Computed values

(2×1) Si(100) with Cl on every dimer atom, one each, etch step (*Si)GeCl3 + Cl(g) → *Si• + GeCl4(g) (Cl• breaking the last Ge-Si back bond, from the Ge side; once the site has reacted with 2 Cl2; Ge in place of the reacting Si atom), 1.18 nm² cell / transition-state theory on HSE06-D3(BJ)//r2SCAN+rVV10 with a ωB97M-V cluster correction (remark: r2SCAN+rVV10 missed its lab check on barriers; a lower path may exist; includes the strain of a crowded layer; semilocal DFT tends to lower or remove radicals' barriers; without the halogen atom's spin-orbit coupling) / log10 of the reaction rate per free site (s⁻¹) from the gas at 1 Torr and 25 °C: -2.0 / log10 of the reaction rate per free site (s⁻¹) from the gas at 1 Torr and 250 °C: 0.6 / log10 of the reaction rate per free site (s⁻¹) from the gas at 1 Torr and 600 °C: 2.1
Hf-substituted perovskite SrTiO$_3$ (1 Hf on Ti sites per 4 formula units), (001) film clamped to the lattice of SrRuO3, space group P4 / r2SCAN+rVV10 (remark: not checked against measurements; functionals give different space groups; for one orientation of the dopants) / maximum atomic displacement of O relative to its ideal position: 0.39 angstrom
the gas-phase dissociation PbOF⁻ → PbF⁻ + O / ωB97M-V//ωB97X-D3(BJ) (remark: not checked against measurements) / E$_{diss}$ at 0 K: 4.52 eV
decomposition of surface-bound CH$_3$C(CH)OH to surface-bound CH$_3$C(C)OH and hydrogen adatom on Ir(211) / r2SCAN+rVV10//rev-vdW-DF2 (remark: not checked against measurements) / ΔE of reaction with adsorbates at infinite separation: -0.36 eV
alpha-quartz O$_2$Si in P3$_2$21, #154, complex formed by a B-on-Si substitution and an interstitial Cu atom (B$_{Si}$–Cu$_{i}$), charge +1, spin 1/2, about C1 symmetry, nucleus: Cu with 3 O at 1.84 to 2.00 Å and 1 B at 2.53 Å, part of the defect and with the most spin / DD-PBE0 on HSE06 geometries (remark: transition-metal guests' couplings missed their lab check; the orbital term is left out, and may be large) / ⁶³Cu anisotropic hyperfine constant b (A∥ = a + 2b): -289 MHz
amorphous hydrogenated silicon carbide (a-SiC:H) containing 42 at.% hydrogen (Si$_{40}$C$_{44}$H$_{60}$ model), reaction Si-Si + HCl → Si-Cl + H-Si of one molecule with one Si-Si bond, at one 2.4 Å bond picked for a low transition state, with the attacked Si bonded to 3 C and 1 Si, and the leaving Si to 3 C and 1 Si at angles of 96°, 101° and 118° to the bond, before the molecule comes / r2SCAN+rVV10 (remark: the glass is a bond-switching model) / QTAIM charge of the attacked Si center: 2.12 e / Bader effective charge of the departing Si atom: 2.00 e
near-interface oxygen vacancy in a-SiO$_2$/a-InGaZnO$_4$, 4.3 Å into the amorphous InGaZnO4 from interface 2, at a site bonded to 4 Zn / r²SCAN (remark: one site in one model; a nearby site is lower; a lower state of another sort isn't counted; includes a wider rearrangement of the stack; not converged with the cell's size; a lower structure may be missing; the same calculation in HSE06 missed its lab check) / defect effective U parameter centered on charge state +1: -1.80 eV
interstitial O atom in the vicinity of the SiO$_2$/Si$_3$N$_4$ interface, 5.5 Å into the amorphous SiO2 from interface 1, bonded to 2 Si at charge 0, bonded to 2 Si at charge -2 / HSE (remark: one site in one model; the defect moves or rebonds away from this site; not converged with the cell's size; its depth differs with its charge; this method missed its lab check; includes rebonding) / mass-weighted atomic displacement on charge capture or emission, ΔQ (0/-2): 21.5 amu^½ Å
HfO2/SiO2 on Si(001) (model 2), Hf atom (bonded to 6 O at 1.96 to 2.19 Å; 1.2 Å into the amorphous HfO2 from the SiO2/HfO2 interface nearest the channel's lower face) in a stack / HSE06 ΔSCF (remark: atoms' shifts narrowly missed their lab check; one small model of the interface; a final state kept from drawing electrons into an empty level; the frozen core made Hf's shifts 21% too large in test molecules) / Hf 4f CLS vs. mean BE inside a-HfO$_2$: -0.24 eV
a-InGaZnO$_4$ obtained at a quenching rate of 270 K ps⁻¹, O atom (bonded to 1 In, 1 Ga and 1 Zn; 3.99 Å from the defect) at interstitial H (charge +1; as a hydroxyl; nearest metals Zn at 2.4 Å, Zn at 2.6 Å, In at 2.7 Å, Ga at 3.0 Å and In at 3.0 Å) / r²SCAN (remark: such values missed their lab check; a learned potential made the glass; includes a lasting rearrangement of the glass) / electric quadrupole coupling constant C_Q of the O-17 nucleus: 5.10 MHz / η$_Q$: 0.44
β-Si3N4(0001) with 6.0 NH2 and 6.0 NH per nm², reaction N-H* + GaEt3 → N-GaEt2* + C2H6 (first ligand exchange), 1.50 nm² cell / r2SCAN+rVV10 (remark: not checked against measurements) / binding energy before reaction (negative if bound): -1.21 eV / ΔE$_{rxn}$ from the separated reactants to the separated products: -0.95 eV / reaction energy from separated reactants to separated products, best site found: -1.20 eV / E(adsorbed products) − E(separated reactants), before desorption: -1.25 eV / ΔE$_{des}$ of the gaseous product: 0.30 eV
Ni(CH2CHCH2)Cp adsorbed on Si-terminated NiSi2(111) precovered with 5.2 I per nm², 1.15 nm² cell / r2SCAN+rVV10//rev-vdW-DF2 (remark: the same calculation in rev-vdW-DF2 missed its lab check on clean surfaces) / formation energy (against Ni(CH2CHCH2)Cp(g)): -1.14 eV
hexagonal BaSe$_3$Zr in P6$_3$/mmc, #194, r2SCAN structure / r2SCAN + spin-orbit coupling (remark: without dispersion, so weakly bound layers or chains may lie too far apart; its Fermi surface is small, so slight doping could change this greatly; it has a gap, or nearly one, in some functional, so may be no metal) / a-axis ρ₀λ figure of merit in the constant-mean-free-path approximation: 1520 ×10⁻¹⁶ Ω m² / resistivity–mean free path product for transport along c, constant-λ approximation: 4190 ×10⁻¹⁶ Ω m² / resistivity times electron mean free path (same λ for all states, from the directional mean of the conductivity): 1930 ×10⁻¹⁶ Ω m²
hydroxylated monoclinic HfO2(-111), with 2.3 terminal OH and 2.3 bridging OH per nm², HfCl4 adsorbed, 1.31 nm² cell, gas at 10 Pa / transition-state theory on ωB97M-V//r2SCAN+rVV10 (remark: not checked against measurements) / lg θ$_{eq}$ for molecular adsorption at 250 °C, with no reactions considered: 0.0
undercoordinated Si atom with a dangling bond and bonds to one Ge and two Si near the interface of nitrogen-incorporated SiO$_2$ on Si$_{0.75}$Ge$_{0.25}$(110) constrained in plane to the Si lattice, 0.6 Å into the Si0.75Ge0.25 from interface 1, total charge 0, reaction: Si• + H2 → Si-H + H / r2SCAN + transition-state theory with a kT/h prefactor (remark: one path at one site in one model; the released atom ends up bonded, not free; the same calculation in HSE06 missed its lab check) / order of magnitude, log10(k/s⁻¹), of the forward rate with zero-point vibrational energy correction at 125 °C: 2.6 / order of magnitude, log10(k/s⁻¹), of the forward rate with zero-point vibrational energy correction at 400 °C: 7.0 / log10 k$_r$ (s⁻¹, ZPE-corrected, T = 125 °C): 6.3 / log10 k$_r$ (s⁻¹, ZPE-corrected, T = 400 °C): 9.2
the gas-phase dissociative electron attachment e⁻ + HfF2(NMe2) → HfF2⁻ + NMe2 / CCSD(T)//ωB97X-D3(BJ) (remark: not checked against measurements) / thermochemical threshold at 0 K: 3.05 eV
ZnO (space group P6_3mc) doped with 8.8×10²⁰ cm⁻³ of Si replacing 2.08% of the Zn atoms, periodic array of neutral dopants, at the undoped r2SCAN lattice / r²SCAN (remark: not checked against measurements) / SOC-induced change in E$_F$ − E$_{CBM}$ (undoped host, rigid-band approximation, same electron concentration): 0.000 eV
CO⁺ + Ni(C$_2$H$_4$) + 2e⁻ fragmentation channel of gas-phase Ni(C$_2$H$_4$)(CO) under electron impact / PBE0-D3(BJ)//ωB97X-D3(BJ) (remark: not checked against measurements) / thermochemical threshold at 0 K: 16.06 eV
bare Ru(0001), C atom (bonded to 2 H, C and Ga, and to Ru of the surface; one of 3 alike) of intact adsorbed GaEt3, coverage 0.99 per nm² / r2SCAN ΔSCF on r2SCAN+rVV10 geometries (remark: not checked against measurements; at best metastable, as a reacted form is lower) / core-level C 1s binding-energy shift (relative to C bonded to 2 H, C and Ga in gaseous GaEt3, after adding the adsorbate-free surface's work function): -0.92 eV / initial-state part of the C 1s shift (relative to C bonded to 2 H, C and Ga in gaseous GaEt3, after adding the adsorbate-free surface's work function): 1.80 eV / final-state (screening) part of the C 1s shift (relative to C bonded to 2 H, C and Ga in gaseous GaEt3, after adding the adsorbate-free surface's work function): -2.72 eV
Al$_2$O$_3$ on the In-terminated InAs(001) surface, In atom (bonded to 3 O at 2.14 to 2.25 Å and 2 As at 2.66 to 2.91 Å; at the interface) in a stack / r2SCAN ΔSCF on HSE06 geometries (remark: atoms' shifts narrowly missed their lab check; one small model of the interface) / In 3d BE shift (reference: mean peak position inside the InAs): 0.39 eV
Ni in Fm$\bar{3}$m, #225, Au impurity on the (111) surface, unreconstructed, with the A step (close-packed, with a square microfacet), on the vicinal (557) surface with terraces 12.0 Å wide, one Au per 7.3 Å of step, with Au as an adatom on the terrace, in an hcp hollow / GGA-PBEsol / μ(Au): 0.1 Bohr magnetons
amorphous Ga2O3, O atom (bonded to 3 Ga; 2.58 Å from the defect) at an O vacancy holding one H (charge -1; as H on metal; the missing O was bonded to 4 Ga; nearest metals Ga at 1.9 Å, Ga at 2.1 Å, Ga at 2.2 Å, Ga at 2.3 Å and Ga at 3.2 Å) / r²SCAN (remark: not checked against measurements; a learned potential made the glass; metals trap two of the electrons, and in HSE06 such forms are almost never as stable as charge +1; without the cell's charged background, about 0.2 eV higher per unit of positive charge; with the core hole its sign may differ) / initial-state ΔBE(O 1s) vs. the O mean in the defect-free film: 0.09 eV / O 1s binding energy shift without final-state effects, relative to the same atom in the absence of the defect: -0.33 eV
Ge-alloyed polar Pca2₁ ZrO$_2$ with Ge on 6.25% of cation sites, clamped to the polar phase's (001) plane at -2% biaxial strain, in its own lowest orientation, one quasi-random Zr30Ge2O64 cell / HSE06 on r2SCAN+rVV10 geometries (remark: not checked against measurements) / calculated E$_g$ (counting any defect levels): 5.4 eV
Nb in Im$\bar{3}$m, #229, In_Nb at the unstable stacking fault along the 1/2[1$\bar{1}$1] slip path on (110) / r²SCAN / QTAIM charge of In in the site adjacent to the fault plane: -0.71 e / d$_{NN}$(In), site closest to fault plane: 2.896 angstrom / indium Bader net charge away from the fault (bulk-like site): -0.75 e / shortest bond length of In in the bulk-like region away from the fault: 2.952 angstrom / relaxation volume at a bulk-like site far from the fault plane: 3.0 Å3